Computed values

When a regular In-O bond near the interface of amorphous HfO2 on amorphous In3GaZn2O8 (2.3 Å into the amorphous In3GaZn2O8 from interface 1, total charge 0, reaction: among the atoms of In-O + HF, a step that breaks O-H and forms O-H) is calculated with r²SCAN (remark: one path at one site in one model; a more direct path may be much lower; not checked against measurements), the forward barrier is 1.51 eV and the reverse barrier is 1.11 eV.

When the reaction [C2H3O2]* + Mo(CO)6 → [C2H3O2]Mo(CO)5* + CO at a full inhibitor layer of acetic acid (bound by AcOH + OH* → C2H3O2* + H2O; 3.4 per nm²) on amorphous SiO2 with 4.1 OH/nm² (lateral cell area: 1.45 nm²) is calculated with ωB97M-V//r2SCAN+rVV10 (remark: not checked against measurements; one patch of a glass that a learned potential made; the slab has a lower form), the reaction energy (from the separated reactants to the adsorbed products) is 0.08 eV and the reaction energy (from the separated reactants to the separated products) is 0.29 eV.

When a 4-atom nickel nucleus on the surface of monolayer MoS2 (lowest-energy flat-lying configuration) is calculated with r2SCAN+rVV10, the shortest Ni-Ni distance within the cluster is 2.99 Å, the shortest distance to a surface S atom is 2.05 Å, the net Bader charge on the cluster is 1.39 e, the net Hirshfeld spin moment on the cluster is 0.0 μB and the adhesion energy against the free cluster frozen in this shape (positive if bound) is 9.66 eV.

When slip by 1/2[1-10] on (111) in C [Fd-3m] (in the shuffle set, under 2% compressive biaxial strain in the plane) is calculated with r²SCAN (remark: not checked against measurements), the unstable stacking fault energy (also relaxed sideways) is 9059 mJ/m² and the fraction of the slip at the energy's maximum (also relaxed sideways) is 0.5.

When the aqueous conversion of [Ge(C3H4O3)(OH)2(H2O)] (trigonal bipyramidal, singlet, ligand bound by 1 alcohol O and 1 carboxyl O) to [Ge(C3H4O3)(OH)2] (tetrahedral, singlet, ligand bound by 1 alcohol O and 1 carboxyl O) (balanced by liquid water; ligand, in any protonation state: L-lactate) is calculated with PBE0-D3(BJ)/SMD//B3LYP-D4 with no outer waters (remark: not checked against measurements), the standard Gibbs energy change at 25 °C is 6.9 kJ/mol.

We ran rev-vdW-DF2 on CH3CH2CH3 adsorbed on Al/Ir-terminated IrAl(110) and found that its zero-point energy change on adsorption is -0.02 eV, its net Bader charge on the adsorbate is 0.00 e, its work function change on adsorption (one adsorbate per 1.02 nm²) is -0.38 eV and its highest harmonic wavenumber of the adsorbate is 2994 cm-1.

When an In atom (neighbours O at 2.12, 2.13, 2.16, 2.18 and 2.34 Å; H at 1.98 Å; nearest metal In at 3.16 Å; 1.98 Å from the defect) at interstitial H (charge -1; as H on metal; nearest metals In at 2.0 Å, In at 2.0 Å, In at 2.7 Å, In at 3.1 Å and In at 3.2 Å) in amorphous In-Zn-O with In:Zn = 5:1 is calculated with HSE06 ΔSCF on r2SCAN geometries (remark: not checked against measurements; a learned potential made the glass; usually not the lowest form at this charge; includes a lasting rearrangement of the glass; without the cell's charged background, about 0.2 eV higher per unit of positive charge), the core-level In 3d binding-energy shift (relative to its element's mean in the defect-free film) is 0.09 eV.

We ran r²SCAN on a Zn atom (bonded to 4 O; 3.34 Å from the defect) at an O vacancy holding one H (charge +1; as H on metal; the missing O was bonded to 1 In, 2 Ga and 1 Zn; nearest metals Ga at 2.0 Å, Ga at 2.0 Å, Zn at 2.1 Å, In at 2.4 Å and Zn at 3.7 Å) in amorphous InGaZnO4 with a low mass density of 5.24 g cm⁻³ (remark: not checked against measurements; a learned potential made the glass; the structure isn't a minimum in HSE06; without the cell's charged background, about 0.2 eV higher per unit of positive charge; with the core hole its sign may differ) and found that its initial-state Zn 1s binding-energy shift (relative to its element's mean in the defect-free film) is 0.09 eV and its initial-state Zn 1s binding-energy shift (relative to the same atom without the defect) is 0.16 eV.

When a missing oxygen atom near the interface of o-Hf0.5Zr0.5O2(100) on a-Al2O3 (0.0 Å into the amorphous Al2O3 from interface 1, total charge 0, reaction: among the atoms of the O vacancy + H2, a step that breaks Al-H and Al-H and forms Zr-H and Hf-H) is calculated with r²SCAN (remark: one path at one site in one model; the products have a lower arrangement; not checked against measurements), the reaction energy (final less initial state) is 0.13 eV.

We ran LAK with a full core hole on r2SCAN geometries on an O atom (neighbours Ga at 1.82 Å (which has 5 O), Ga at 1.84 Å (4 O), Ga at 1.89 Å (4 O); 3.07 Å from the defect) at an O vacancy (charge +2; the missing O was bonded to 3 Ga; nearest metals Ga at 2.2 Å, Ga at 2.4 Å, Ga at 2.7 Å, Ga at 3.4 Å and Ga at 3.5 Å) in amorphous Ga2O3 (remark: such values missed their lab check; a learned potential made the glass) and found that its shift of the onset of the O K-edge absorption (relative to the same atom without the defect) is -0.27 eV and its shift of the centroid of the O K-edge absorption (relative to the same atom without the defect) is -0.04 eV.

We ran RPBE ΔSCF on r2SCAN+rVV10 geometries on a C atom (bonded to H and 2 C, and to 2 W of the surface) of intact adsorbed Ru(EtCp)2 on bare W(110) (coverage 0.88 per nm²) (remark: its lab check passed, but had no case like this; partly dissociated, with a bond stretched by over 18%) and found that its core-level C 1s binding energy (from the Fermi level, calibrated to one measured line) is 284.81 eV.

When a TiAl3(001) slab [I4/mmm, #139] (D022 structure, 17.1 Å slab, relaxed in the 1×1 cell, cut between atomic planes 2.14 Å apart, with Al outermost on one side and Ti and Al on the other, on the side cut with Ti and Al outermost, for the outermost Al atom) is calculated with r²SCAN (remark: r2SCAN probably overstates the clean faces' magnetism), the outward displacement from the bulk site is -0.11 Å, the lateral displacement from the bulk site is 2.70 Å, the Bader charge is -0.34 e and the shortest Al-Ti distance is 2.715 Å.